Simulation summary

| formula | symmetry | case | functional | remark | result | measured |
|---|---|---|---|---|---|---|
| W16Mo15Os | Immm | - | DFT (r2SCAN) | - | B0 300 GPa | - |
| KNaLaTaO5 | P4/nmm | - | DFT (r2SCAN) | - | calculated Eg^dir 4.19 eV | - |
| Ti2Ru3Ga2 | I4/mmm | - | SCAN | - | V/N 14.1 A^3/atom | - |
| Ni30OsSi9 | I4/m | - | DFT (r2SCAN) | - | V/N 10.5 A^3/atom | - |
| Ba2Si3O8 | P21/c | - | DFT (r2SCAN) | - | ρ_calc 3.87 g/cc; atomisation energy per atom 6.27 eV/atom | density = 3.93 g/cm³ |
| Ti8O15 | C2/m | (010)-oriented surface | DFT (r2SCAN) | - | work function Φ 4.00 eV | - |
| Ba3BiO5 | P21/c | V_Ba^{0} defect, Ba-rich regime | r2SCAN+rVV10 | - | defect formation enthalpy ΔHf 5.06 eV | - |
| BiTaO4 | Pnna | (010) surface | HSE06, as a correction to r2SCAN | - | depth of the HSE06 conduction band minimum below the vacuum level 1.36 eV; ionization energy of the lowest-energy surface (HSE06) 5.90 eV | - |
| Ca3Y2O6 | P-3m1 | - | hybrid DFT (HSE06) | - | calculated Eg^dir 5.82 eV | - |
| Pt2GeAsS2 | P21 | (001)-oriented surface | the study of adsorption in HSE06+D4 (starting from r2SCAN's structures) | at this coverage | adsorption energy ΔE_H calculated with HSE06+D4 -0.31 eV | - |
| CoAu7As16 | P1 | - | DFT (r2SCAN) | - | shear modulus G 31 GPa; elastic modulus (E) 80 GPa | - |
| Ca4Zn2As2Te3 | P-3m1 | (01-14)-oriented surface | r2SCAN+rVV10 | - | γ_surf 0.57 J m-2 | - |
| CuBe4AlO6 | P63/mmc | (11-22)-oriented surface | r2SCAN+U | - | γ_surf 1.83 J m-2 | - |
| half-Heusler TiCoSb | F-43m | - | DFT (r2SCAN) | - | E_form -0.66 eV/atom | - |
| Sc4Ir5Ga | P4/mmm | - | DFT (r2SCAN) | - | ρ_calc 12.57 g/cc; atomisation energy per atom 6.45 eV/atom; density of states at the Fermi level 0.203 per eV per atom | - |
| K3BiO | P1 | - | DFT (r2SCAN) | - | shear modulus G 6 GPa; elastic modulus (E) 16 GPa | - |
| Cr2ZrTe4 | P31m | - | r2SCAN+rVV10 | - | maximum local moment m_max 3.65 μB; saturation magnetization 0.00 T; abs((N_↑ − N_↓)/(N_↑ + N_↓)) at EF 0.00 %; energy gain of the FM state over the most stable alternative spin configuration -7 meV per magnetic atom | - |
| La2MgMnO6 | P21/c | (010)-oriented surface | r2SCAN+U | - | γ_surf 1.46 J m-2 | - |
| SrCa(SO4)2 | Pmmn | gap: HSE06, wavelength: 589, thickness: 500 | DFT (r2SCAN) | - | calculated Kane energy EP of the lowest direct interband transition 0.00 eV | - |
| MoSi2-type Au2Al | I4/mmm | - | r2SCAN with the RPA's correction | - | mean energy of a vacancy set including the random-phase approximation correction 0.60 eV | - |
| Rb4MgW2O6F6 | R-3m | - | DFT (r2SCAN) | - | electron self-trapping energy 0.82 eV; separation between the self-trapped electron level and the bottom of the conduction band 2.00 eV; self-trapping energy of a metal- or metalloid-centered electron polaron 0.82 eV | - |
| CaEu4C3P2 | Pnma | (010)-oriented surface | DFT (r2SCAN) | on (010), with the saddle 0.62 eV below the gas | dissociative adsorption barrier of gas-phase NH3 (r2SCAN) 0.00 eV | - |
| K2Pt8Zn | R-3m | (0001)-oriented surface | DFT (r2SCAN) | - | γ_surf 0.86 J m-2 | - |
| Cd3Zn7Cl16 | P21/m | - | r2SCAN+rVV10 | - | E_form -1.28 eV/atom | - |
| Na4GeTe4 | P-421c | - | hybrid DFT (HSE06) | - | calculated bandgap 1.28 eV | - |
| Mn2FeAu2 | I4/mmm | (001)-oriented surface | DFT (r2SCAN) | - | γ_surf 1.21 J m-2 | - |
| NaLa2Pd3 | Cmcm | - | DFT (r2SCAN) | - | E_form -0.62 eV/atom | - |
| Ta3O2 | P4/mmm | (100)-oriented surface | DFT (r2SCAN) | - | γ_surf 1.56 J m-2 | - |
| CoScO3 perovskite | - | (021)-oriented surface, nonmagnetic calculation | DFT (r2SCAN) | - | γ_surf 2.07 J m-2 | - |
| LiCa7Cu8O16 | Cm | - | hybrid DFT (HSE06) | - | maximum local moment m_max 0.68 μB; saturation magnetization 0.03 T | - |
| Os2IrP6 | Pnnm | (102) surface | DFT (r2SCAN) | - | work function Φ 5.09 eV | - |
| GaAsO3 | P-1 | (001)-oriented surface | r2SCAN+rVV10 | - | γ_surf 0.14 J m-2 | - |